Computed values

ωB97M-V/SMD//B3LYP-D4 predicts that the Si(OH)3-NHSiH3 + H3O⁺ acid hydrolysis reaction in water (Si–N cleavage, silicon nitride cluster model) (4 further explicit waters, etchant at 1 mol/L, associative path) (remark: this method missed its lab check) has an electronic energy of the reactant complex relative to the separated reactants of -49.6 kJ/mol, an electronic energy of the first transition state relative to the separated reactants (Si-O forms) of -44.2 kJ/mol, an electronic energy of the first intermediate relative to the separated reactants (adduct) of -60.1 kJ/mol, an electronic energy of the second transition state relative to the separated reactants (H transfer) of -45.7 kJ/mol, an electronic energy of the second intermediate relative to the separated reactants (adduct) of -51.1 kJ/mol and an electronic energy of the third transition state relative to the separated reactants (Si-N breaks) of -42.0 kJ/mol.
ωB97M-V/SMD//B3LYP-D4 predicts that the wet-etch step in which aqueous HF2⁻ and NH4⁺ together break the Si-O bond of the SiO2 model Si(OSiH3)(OH)F-OSiH3 (3 further explicit waters, etchant at 1 mol/L, its parts already together, associative path) (remark: this method missed its lab check) has an electronic energy of the reactant complex relative to the separated reactants of -35.4 kJ/mol, an electronic energy of the first transition state relative to the separated reactants (Si-F forms) of -44.0 kJ/mol, an electronic energy of the first intermediate relative to the separated reactants (adduct) of -63.7 kJ/mol, an electronic energy of the second intermediate relative to the separated reactants (adduct) of -40.4 kJ/mol, an electronic energy of the third transition state relative to the separated reactants (Si-O breaks) of -29.5 kJ/mol and an electronic energy of the product complex relative to the separated reactants of -73.0 kJ/mol.
ωB97M-V/SMD//B3LYP-D4 predicts that the rupture of the Al–O linkage of Al(OH)2(H2O)–OSi(OH)3 (a molecular model of aluminum silicate) on reaction with H3PO4 in water (3 further explicit waters, etchant at 1 mol/L, a path on which the metal first binds the new group) (remark: this method missed its lab check; includes the metal's uptake of water; the metal may hold too few waters; forms with a further bridge, which can be much lower, were left out) has an electronic energy of the reactant complex relative to the separated reactants of -114.1 kJ/mol, an electronic energy of the first intermediate relative to the separated reactants (with the bond whole and a new group other than water on the metal) of -103.5 kJ/mol, an electronic energy of the second intermediate relative to the separated reactants (with the bond whole and a new group other than water on the metal) of -149.2 kJ/mol and an electronic energy of the third transition state relative to the separated reactants (2 H transfers) of -96.5 kJ/mol.
ωB97M-V/SMD//B3LYP-D4 gives the aqueous oxidation of the Ge-Ge bond of GeH3-GeH3 (a cluster model of germanium) by H2O2 with HCl (3 further explicit waters, etchant at 1 mol/L, its parts already together, one-step oxidation) (remark: this method missed its lab check) an electronic energy of the reactant complex relative to the separated reactants of -17.8 kJ/mol and an electronic energy of the product complex relative to the separated reactants of -390.3 kJ/mol.
ωB97M-V/SMD//B3LYP-D4 predicts that H3O⁺-assisted hydrolysis of Si(OSiH3)(OH)2–OSiH3 (a cluster mimicking SiO2) at the Si–O bond in water (1 further explicit water, etchant at 1 mol/L, associative path) (remark: this method missed its lab check; with so few waters the separated reactants lie too high, so the etchant seems too reactive) has an electronic energy of the reactant complex relative to the separated reactants of -30.5 kJ/mol, an electronic energy of the first transition state relative to the separated reactants (Si-O forms and H transfer) of 16.0 kJ/mol, an electronic energy of the intermediate relative to the separated reactants (adduct) of 11.7 kJ/mol, an electronic energy of the second transition state relative to the separated reactants (Si-O breaks and H transfer) of 18.8 kJ/mol and an electronic energy of the product complex relative to the separated reactants of -10.4 kJ/mol.
ωB97M-V/SMD//B3LYP-D4 gives the Si-Si bond rupture of Si(OH)F-Si under attack by HF (with H3O⁺) in aqueous solution, on an edge of a ten-atom cage of silicon with H caps, as on a (100) face (cluster model) (3 further explicit waters, etchant at 1 mol/L, its parts already together, associative path) (remark: this method missed its lab check) an electronic energy of the reactant complex relative to the separated reactants of -37.7 kJ/mol, an electronic energy of the first transition state relative to the separated reactants (Si-F forms and H transfer) of -6.9 kJ/mol, an electronic energy of the first intermediate relative to the separated reactants (adduct) of -47.6 kJ/mol, an electronic energy of the second transition state relative to the separated reactants (Si-Si breaks and H transfer) of 14.2 kJ/mol, an electronic energy of the second intermediate relative to the separated reactants (with the bond broken and a new group on the center) of 4.8 kJ/mol and an electronic energy of the third transition state relative to the separated reactants (2 H transfers) of 14.1 kJ/mol.
ωB97M-V/SMD//B3LYP-D4 gives the cleavage of the Si–N bond in the silicon nitride model cluster Si(NHSiH3)(OH)2-NHSiH3 by aqueous HF2⁻ in the presence of NH4⁺ (3 further explicit waters, etchant at 1 mol/L, its parts already together, associative path) (remark: this method missed its lab check) an electronic energy of the reactant complex relative to the separated reactants of -52.4 kJ/mol, an electronic energy of the first transition state relative to the separated reactants (Si-F forms) of -21.2 kJ/mol, an electronic energy of the first intermediate relative to the separated reactants (adduct) of -43.4 kJ/mol, an electronic energy of the second transition state relative to the separated reactants (H transfer) of -33.2 kJ/mol, an electronic energy of the second intermediate relative to the separated reactants (adduct) of -82.2 kJ/mol and an electronic energy of the third transition state relative to the separated reactants (Si-N breaks) of -72.5 kJ/mol.
ωB97M-V/SMD//B3LYP-D4 gives the cleavage of the Si–O bond by H3PO4 in water for the SiF3-OSi(OH)3 cluster model of SiO2 (2 further explicit waters, etchant at 1 mol/L, associative path) (remark: this method missed its lab check) an electronic energy of the reactant complex relative to the separated reactants of -51.6 kJ/mol, an electronic energy of the first transition state relative to the separated reactants (Si-O forms) of -52.4 kJ/mol, an electronic energy of the first intermediate relative to the separated reactants (adduct) of -61.8 kJ/mol, an electronic energy of the second transition state relative to the separated reactants (Si-O forms) of -40.5 kJ/mol, an electronic energy of the second intermediate relative to the separated reactants (adduct) of -59.7 kJ/mol and an electronic energy of the third transition state relative to the separated reactants (2 H transfers) of -17.9 kJ/mol.
ωB97M-V/SMD//B3LYP-D4 predicts that Si–Si bond breaking by F⁻ attack on SiH(SiH3)2-SiH3 in water (cluster model for Si) (4 further explicit waters, etchant at 1 mol/L, associative path) (remark: this method missed its lab check) has an electronic energy of the reactant complex relative to the separated reactants of -34.8 kJ/mol, an electronic energy of the first transition state relative to the separated reactants (Si-F forms) of -2.6 kJ/mol, an electronic energy of the first intermediate relative to the separated reactants (adduct) of -5.3 kJ/mol, an electronic energy of the second intermediate relative to the separated reactants (with the bond broken and a new group on the center) of 41.6 kJ/mol, an electronic energy of the third intermediate relative to the separated reactants (with the bond broken and a new group on the center) of 50.7 kJ/mol and an electronic energy of the fourth transition state relative to the separated reactants (H transfer) of 60.4 kJ/mol.
ωB97M-V/SMD//B3LYP-D4 predicts that the aqueous cleavage of the Si-O bond of Si(OH)3-OC(O)CH3 (a cluster model of deposited SiO2) by water (helped by H3PO4) (3 further explicit waters, etchant at 1 mol/L, associative path) (remark: this method missed its lab check) has an electronic energy of the reactant complex relative to the separated reactants of -56.2 kJ/mol, an electronic energy of the first intermediate relative to the separated reactants (adduct) of -36.2 kJ/mol, an electronic energy of the second transition state relative to the separated reactants (H transfer) of -21.9 kJ/mol, an electronic energy of the second intermediate relative to the separated reactants (adduct) of -27.6 kJ/mol, an electronic energy of the third transition state relative to the separated reactants (Si-O breaks) of -16.0 kJ/mol and an electronic energy of the product complex relative to the separated reactants of -66.3 kJ/mol.
ωB97M-V/SMD//B3LYP-D4 gives Si–Ge bond oxidation by peracetic acid in water (Si(OH)3–Ge(GeH3)3 cluster model of SiGe) (3 further explicit waters, etchant at 1 mol/L, multistep oxidation) (remark: this method missed its lab check) an electronic energy of the reactant complex relative to the separated reactants of -52.1 kJ/mol, an electronic energy of the first transition state relative to the separated reactants (Si-O forms and H transfer) of 0.4 kJ/mol, an electronic energy of the first intermediate relative to the separated reactants (adduct) of -9.6 kJ/mol, an electronic energy of the second transition state relative to the separated reactants (H transfer) of -4.2 kJ/mol, an electronic energy of the second intermediate relative to the separated reactants (adduct) of -31.0 kJ/mol and an electronic energy of the third transition state relative to the separated reactants (Ge-O forms, Si-Ge breaks, O-O breaks and H transfer) of 2.3 kJ/mol.
ωB97M-V/SMD//B3LYP-D4 predicts that the wet-etch step in which aqueous F⁻ breaks the Si-Ge bond of the SiGe cluster model Si(GeH3)(OH)2-GeH3 (2 further explicit waters, etchant at 1 mol/L, associative path) (remark: this method missed its lab check) has an electronic energy of the reactant complex relative to the separated reactants of -61.7 kJ/mol, an electronic energy of the first transition state relative to the separated reactants (Si-F forms) of -42.9 kJ/mol, an electronic energy of the first intermediate relative to the separated reactants (adduct) of -60.4 kJ/mol, an electronic energy of the second transition state relative to the separated reactants (Si-Ge breaks) of -50.3 kJ/mol, an electronic energy of the second intermediate relative to the separated reactants (with the bond broken and a new group on the center) of -68.9 kJ/mol and an electronic energy of the third transition state relative to the separated reactants (H transfer) of -45.9 kJ/mol.
ωB97M-V/SMD//B3LYP-D4 gives the oxidative attack of aqueous HO2⁻ on the Si–Ge bond of the Si(OH)3–Ge(SiH3)3 cluster model of SiGe (3 further explicit waters, etchant at 1 mol/L, multistep oxidation) (remark: this method missed its lab check) an electronic energy of the reactant complex relative to the separated reactants of -60.7 kJ/mol, an electronic energy of the first transition state relative to the separated reactants (Si-O forms) of -50.4 kJ/mol, an electronic energy of the first intermediate relative to the separated reactants (adduct) of -83.0 kJ/mol, an electronic energy of the second transition state relative to the separated reactants (Si-Ge breaks) of -77.8 kJ/mol, an electronic energy of the second intermediate relative to the separated reactants (with the bond broken and a new group on the center) of -120.7 kJ/mol and an electronic energy of the third transition state relative to the separated reactants (Ge-O forms and O-O breaks) of -76.2 kJ/mol.
ωB97M-V/SMD//B3LYP-D4 gives the aqueous cleavage of the W-O bond of WO2(OH)-OWO2OH (a cluster model of WO3) by NH3 (3 further explicit waters, etchant at 1 mol/L, a path on which the metal first binds the new group) (remark: this method missed its lab check; includes the metal's uptake of water; the metal may hold too few waters; forms with a further bridge, which can be much lower, were left out) an electronic energy of the reactant complex relative to the separated reactants of -164.7 kJ/mol, an electronic energy of the first transition state relative to the separated reactants (W-N forms) of -97.5 kJ/mol, an electronic energy of the intermediate relative to the separated reactants (with the bond whole and a new group other than water on the metal) of -149.3 kJ/mol and an electronic energy of the second transition state relative to the separated reactants (W-O breaks) of -105.3 kJ/mol.
ωB97M-V/SMD//B3LYP-D4 predicts that the aqueous-phase attack of the H2PO4⁻ ion that cleaves the Si–N bond of Si(NHSiH3)(OH)2-NHSiH3 (a cluster representing silicon nitride) (3 further explicit waters, etchant at 1 mol/L, associative path) (remark: this method missed its lab check) has an electronic energy of the reactant complex relative to the separated reactants of -54.6 kJ/mol, an electronic energy of the first transition state relative to the separated reactants (Si-O forms) of -20.0 kJ/mol, an electronic energy of the intermediate relative to the separated reactants (adduct) of -77.3 kJ/mol, an electronic energy of the second transition state relative to the separated reactants (Si-N breaks) of -62.7 kJ/mol and an electronic energy of the product complex relative to the separated reactants of -98.8 kJ/mol.